First-principles data

DFT-PBE gives Ag6TeSe5 (P3m1) (under biaxial strain of -3% in the (0001) plane) a strain perpendicular to the (0001) plane of 2.206 %. DFT-PBEsol predicts that TaNb2CN2 (P-6m2) (under biaxial strain of +3% in the (0001) plane) has a strain perpendicular to the (0001) plane of -0.884 %. DFT-PBE predicts that Ru2IrCo (P3m1) (under biaxial strain of -1% in the (0001) plane) has a strain perpendicular to the (0001) plane of 0.604 %. rVV10 gives TiMoTe4 (P-6m2) (-1.2% biaxial strain in the (0001) plane) a strain perpendicular to the (0001) plane of 0.966 %. DFT-r2SCAN predicts that Ru9Rh (P-6m2) (under biaxial strain of -3% in the (0001) plane) has a strain perpendicular to the (0001) plane of 1.696 %. rev-vdW-DF2 predicts that Ge2As2Te5 (P-3m1) (under biaxial strain of +1.5% in the (0001) plane) has a strain perpendicular to the (0001) plane of -1.677 %. DFT-PBE predicts that Al7As4Sb3 (R3m) (under biaxial strain of -0.5% in the (0001) plane) has a strain perpendicular to the (0001) plane of 0.244 %. DFT-PBE predicts that InAl2GaO6 (R3) (under biaxial strain of +1% in the (0001) plane) has a strain perpendicular to the (0001) plane of -0.621 %. DFT-PBE gives BaCo2AsPO8 (R3) (-1% biaxial strain in the (0001) plane) a strain perpendicular to the (0001) plane of 1.264 %. DFT-PBEsol predicts that PrRu3B2 (P6/mmm) (-3% biaxial strain in the (0001) plane) has a strain perpendicular to the (0001) plane of 2.563 %. DFT-r2SCAN predicts that HfTi4C2N3 (R3m) (under biaxial strain of -0.5% in the (0001) plane) has a strain perpendicular to the (0001) plane of 0.259 %. DFT-PBEsol gives NiAs-type NiS (under biaxial strain of +1% in the (0001) plane) a strain perpendicular to the (0001) plane of -0.909 %. PBE+D3(BJ) gives NbSSe (R3m) (under biaxial strain of -0.8% in the (0001) plane) a strain perpendicular to the (0001) plane of 0.185 %. DFT-PBEsol predicts that fully lithiated graphite (LiC6) (under biaxial strain of -1.5% in the (0001) plane) has a strain perpendicular to the (0001) plane of 0.144 %. DFT-PBE predicts that Cs6OCl4 (R-3c) (+1% biaxial strain in the (0001) plane) has a strain perpendicular to the (0001) plane of -0.541 %. PBE+D3(BJ) predicts that Zr5AsPTe4 (R3m) (under biaxial strain of +1% in the (0001) plane) has a strain perpendicular to the (0001) plane of -0.858 %. PBE+D3(BJ) gives InSbSe2Te (R3m) (under biaxial strain of -2% in the (0001) plane) a strain perpendicular to the (0001) plane of 2.272 %. DFT-PBEsol predicts that MoRu4 (P-6m2) (under biaxial strain of +2% in the (0001) plane) has a strain perpendicular to the (0001) plane of -1.239 %. PBE+D3(BJ) predicts that W2ZrS6 (P3m1) (-0.5% biaxial strain in the (0001) plane) has a strain perpendicular to the (0001) plane of 0.185 %. DFT-PBEsol gives RhPt (R-3m) (under biaxial strain of -1.6% in the (0001) plane) a strain perpendicular to the (0001) plane of 1.419 %. PBE+D3(BJ) gives In3GaTe2Se2 (P3m1) (under biaxial strain of -1% in the (0001) plane) a strain perpendicular to the (0001) plane of 0.597 %. DFT-r2SCAN predicts that LiNbO3-type NiTiO3 (under biaxial strain of +1% in the (0001) plane) has a strain perpendicular to the (0001) plane of -0.938 %. DFT-PBE gives Pb2SeTe (R-3m) (under biaxial strain of -0.5% in the (0001) plane) a strain perpendicular to the (0001) plane of 0.514 %. DFT-PBEsol predicts that GaN (under biaxial strain of -1.5% in the (0001) plane) has a strain perpendicular to the (0001) plane of 0.720 %.